Formula & Symmetry & System & Functional & Remark & Result \\
\hline
C & Fd-3m & Ga on C's site at the intrinsic stacking fault on (111), charge 0, with its carrier, as in a heavily doped crystal & r2SCAN (VASP) & not checked against measurements & E$_{seg}$ at the site nearest the fault plane, negative for binding -0.673 eV \\
Au & Fm$\bar{3}$m & Mn_Au at the (111) CTB & r2SCAN & not checked against measurements & E$_{seg}$ at the site nearest the fault plane, negative for binding 0.014 eV; minimum segregation energy among sites near the fault, negative if attractive -0.001 eV \\
H_Ni in the outermost plane of δ-Ni$_2$Si(100) (Ni termination) & - & lattice parameters b < a < c, off-centre H in the vacancy, with vacancy formation & r2SCAN+rVV10 on rescaled rev-vdW-DF2 geometries & the same calculation in rev-vdW-DF2 missed its lab check on pure metals & ΔE$_{seg}$ (this site minus the equivalent site at 4.4 Å depth) -1.59 eV \\
one B atom filling a single Al vacancy in the top atomic layer of the Al-terminated (100) facet of NiAl & - & - & r2SCAN+rVV10 on rescaled rev-vdW-DF2 geometries & the same calculation in rev-vdW-DF2 missed its lab check on pure metals & ΔE$_{seg}$ (this site minus the equivalent site at 5.7 Å depth) -1.27 eV \\
one Si_Ti substitutional defect at 2.2 Å depth under the TiN(100) surface & - & - & RPBE on rescaled rev-vdW-DF2 geometries & the same calculation in rev-vdW-DF2 missed its lab check on pure metals; run without spin, though it may be magnetic; reference state: run without spin, though it may be magnetic & ΔE$_{seg}$ (this site minus the equivalent site at 4.2 Å depth) 0.13 eV \\
Os & P63/mmc & Sc on Os's site at the I2 stacking fault on (0001) & RPBE on r2SCAN geometries & not checked against measurements & E$_{seg}$ at the site nearest the fault plane, negative for binding -0.673 eV \\
SZn & F$\bar{4}$3m & interstitial lithium at an intrinsic stacking fault on the (111) plane, q = +1 & HSE06 on r2SCAN geometries & not checked against measurements & minimum segregation energy over sites in the planar fault, for the side of the polar fault on which the defect has the lower energy, negative if bound to the fault 0.062 eV; minimum segregation energy over sites near the planar fault, for the side of the polar fault on which the defect has the lower energy, negative if bound to the fault 0.017 eV \\
Ir & Fm-3m & Co on Ir's site at the top of the slip by 1/6[11-2] on (111) & PBEsol on r2SCAN geometries & not checked against measurements; this method finds another magnetic state & E$_{seg}$ at the site nearest the fault plane, negative for binding -0.063 eV; ΔE$_{seg}$ at the r2SCAN-preferred site near the fault (not the lowest-energy site in the present method), negative if bound -0.017 eV \\